First-principles data

- V7Al [R-3m], germanium atom occupying an aluminum lattice site (Ge_Al), 1 of 4 replaced: HISS average DOS within approximately ±0.4 eV of the Fermi level 0.744 states/eV per atom
- GeSi11C2 [Cm], neutral Si-on-C antisite (site 2 of 2), 28-atom cell: DFT (r2SCAN) average DOS within approximately ±0.4 eV of the Fermi level 0.040 states/eV per atom
- Sc4Ru2PdGa [R-3m], silver atom occupying a ruthenium lattice site (AgRu), 1 of 8 replaced: DFT (r2SCAN) average DOS within approximately ±0.4 eV of the Fermi level 0.490 states/eV per atom
- Mg3Ga13 [Amm2]: DFT (PBEsol) (remark: doubtful) average DOS within approximately ±0.4 eV of the Fermi level 0.416 states/eV per atom
- Ti2Ir9Ni [P4/mmm], neutral nitrogen interstitial (N_i), 48-atom host supercell: DFT (PBEsol) average DOS within approximately ±0.4 eV of the Fermi level 0.902 states/eV per atom
- CV2 [P-3m1], iron atom occupying a vanadium lattice site (Fe_V), 1 of 18 replaced: MS-B86bl average DOS within approximately ±0.4 eV of the Fermi level 0.575 states/eV per atom
- CaLa9Y2 [P4/mmm], neutral missing lanthanum atom (VLa) (site 1 of 4), 24-atom host supercell: r2SCAN+SOC average DOS within approximately ±0.4 eV of the Fermi level 1.493 states/eV per atom
- C15 LuRh2, ruthenium atom occupying a rhodium lattice site (RuRh), 1 of 16 replaced: hybrid DFT (HSE06) average DOS within approximately ±0.4 eV of the Fermi level 0.518 states/eV per atom